Simulation summary

At the revPBE level, AgHgIn<sub>6</sub> [P-6m2, no. 187] shows a DOS near E<sub>F</sub> (about ±0.2 eV) of 0.396 states/eV per atom.